Computed values

PET-OMAD-S (machine-learned potential) run on Na₄IrO₄ in I4/m, #87, at a pressure of 5 GPa finished: lowest Γ-point phonon frequency excluding acoustic modes (imaginary reported as negative) = 170.4 cm^-1
DFT (LDA) run on Al4Ga3As7 in R3m, R3m order with 43% unlike pairs (remark: doubtful: it includes the strain energy of another functional's geometry) finished: energy relative to the R3m ordering with 14% unlike pairs = 1.621 meV per atom
DFT-PBEsol run on Fe₄Co in R-3m, #166, -2.4% (0001) biaxial strain (remark: doubtful) finished: strain perpendicular to the (0001) plane = 1.070 %
DFT-PBE run on GaAl₂N₃ in P3m1, #156 finished: V/N = 11.0 Å^3/atom
MACE-MPA-0 (machine-learned potential) run on quartz (silica) in P3₁21, #152 finished: bulk modulus K = 35 GPa [observed: bulk modulus 36 GPa (quartz, 298 K)]
SevenNet-l3i5 (machine-learned potential) run on GeSnO₃ in Pm-3m, #221, constrained to the GeTiO₃ lattice finished: polycrystalline shear modulus in the Voigt-Reuss-Hill approximation = 91.94 GPa, VRH Young's modulus = 252.1 GPa, c11 = 544.5 GPa, c12 = 215.3 GPa, c44 = 60.96 GPa, VRH Poisson's ratio = 0.371
PET-MAD-S 1.6 (machine-learned potential) run on ordered Ge₀.₅Sn₂.₅N₄ in Pm, #6 (remark: without LO-TO splitting) finished: maximum zone-center phonon frequency (no LO-TO splitting) = 816 cm^-1
DFT-PBEsol run on Zr₄CN₃ in Cmmm, #65 finished: crystallographic density Dx = 7.229 g/cm3, average nearest-neighbor distance = 2.285 Å, unit cell dimension a = 6.482 Å, unit cell dimension b = 9.161 Å, lattice parameter c = 3.241 Å, avg. NN distance at the Zr site (6 neighbors) = 2.291 Å
DFT-PBEsol run on anatase titanium dioxide in I4₁/amd, #141 finished: static εr = 48.5 [observed: static permittivity 30 (anatase)]
DFT-PBEsol run on Ba2ZnWO6 in Fm-3m, -2.4% uniaxial strain along [110] finished: static εr = 31.5 [observed: unstrained Ba2ZnWO6 (Fm-3m): static permittivity 28.1 (ceramic, at 8 GHz, sintered at 1340 C)]
DFT (LDA) run on Si₃C in P-4m2, #115, +1.2% (001) biaxial strain finished: D(E) averaged from about 0.2 eV below to about 0.2 eV above EF = 0.123 states/eV per atom, average in-plane stress (tensile positive) = 2.493 GPa
PET-OMAD-S (machine-learned potential) run on CsSnBrI2 perovskite in P4/mmm, +1.5% biaxial strain in the (001) plane, other dimensions held finished: E_strain = 2.665 meV per atom, average in-plane stress (tensile positive) = 0.628 GPa
PET-MAD-S 1.6 (machine-learned potential) run on Sr2NF in R-3m finished: V/N = 19.1 Å^3/atom
DFT-PBEsol run on Pt₆AgZn in P4/mmm, #123, +1% axial strain along [100] at fixed cross-section finished: D(E) averaged from about 0.2 eV below to about 0.2 eV above EF = 0.791 states/eV per atom, E_strain = 1.384 meV per atom, uniaxial normal stress (compression negative) = 2.971 GPa
PBE+U run on Li4MnB2O6 in Pnnm finished: E_f = -2.54 eV atom⁻¹
DFT-PBE run on In₂Al₂O₃S₃ in R3, #146, at a pressure of 15 GPa finished: V/N = 13.3 Å^3/atom
DFT-PBEsol run on MgMnTe2 in Cm (remark: doubtful) finished: hole conductivity effective mass (directional harmonic mean) = 0.678 m_e
SCAN run on fct iron platinum, +0.5% (001) biaxial strain finished: calculated band-gap energy = 0.00 eV
MACE-MPA-0+D3(BJ) (machine-learned potential) run on WSSe in P-6m2, #187, ordered P-6m2 structure with 5% unlike-atom pairs finished: total energy with respect to the P3m1-ordered phase = -1.230 meV per atom
SevenNet-l3i5 (machine-learned potential) run on TaNiGa2 in I4/mmm finished: c11 = 147.2 GPa, c12 = 193.2 GPa, c13 = 118.0 GPa, c33 = 177.4 GPa, c44 = 13.59 GPa
AM05 run on ordered Sn₀.₅Si₀.₅O₂ in F-43m, #216 (remark: doubtful) finished: hole conductivity effective mass (directional harmonic mean) = 2.218 m_e
PET-OMAD-S+D3(BJ) (machine-learned potential) run on Ga₃AlP₃As in Amm2, #38, -2.4% uniaxial strain parallel to [100] finished: E_strain = 4.384 meV per atom, uniaxial normal stress (compression negative) = -2.902 GPa
DFT-PBE run on PdCo₂RuGe₂ in P-6m2, #187 finished: V/N = 13.5 Å^3/atom
rev-vdW-DF2 run on molybdenum disulfide in R3m, #160, constrained to the MoSe₂ lattice finished: average nearest-neighbor distance = 2.446 Å, avg. NN distance at the S site (3 neighbors) = 2.446 Å
HSE06@PBE run on WMoTe4 in P-6m2, at 1 GPa finished: calculated band-gap energy = 1.02 eV
DFT-PBE run on CuIn4 in Ccce finished: V/N = 24.2 Å^3/atom
DFT-r2SCAN run on Ga2PAs in Cm finished: crystallographic density Dx = 4.750 g/cm3, average nearest-neighbor distance = 2.391 Å, unit cell dimension a = 17.11 Å, unit cell dimension b = 3.931 Å, lattice parameter c = 7.864 Å, conventional unit-cell parameter β = 103.3 degrees
DFT-r2SCAN run on PtHgSeTe in P4/mmm, #123, constrained to the PtPbSeTe lattice finished: average nearest-neighbor distance = 2.884 Å, avg. NN distance at the Hg site (6 neighbors) = 2.915 Å
DFT-PBEsol run on Sc3Al2N5 in C2/m, -3% biaxial strain in the (100) plane finished: calculated minimum direct band gap = 1.209 eV
DFT-PBEsol run on barium triselenide in P-42₁m, #113, -3% uniaxial strain parallel to [100] (remark: without LO-TO splitting) finished: maximum zone-center phonon frequency (no LO-TO splitting) = 246 cm^-1
DFT-r2SCAN run on Te2MoO9 in Cmmm (remark: doubtful: it includes the strain energy of another functional's geometry) finished: E_f = -1.30 eV atom⁻¹
DFT-r2SCAN run on W₃Ti₄MoSi₈ in Pm, #6, +1.6% (010) biaxial strain finished: V/N = 14.5 Å^3/atom